Simulation summary

crystal	system	theory	remark	work function of the surface without the monolayer [eV]
bare Ir(111)	ordered monolayer of the phosphonic acid C12H24F3O3P (R-PO(OH)2 → RPO3H* + ½ H2, R = 12,12,12-trifluorododecyl), 3.93 molecules per nm², 1 per cell	rev-vdW-DF2	not checked against measurements	5.78